HSE06 hybrid DFT predicts that the strontium–zirconium complex (Sr_Hf–Zr_Hf) in m-hafnium oxide (remark: the host may rearrange around Sr_Hf(0)) has a pairing energy (positive = bound) for Sr_Hf× + Zr_Hf× → (Sr_Hf-Zr_Hf)× of -0.45 eV.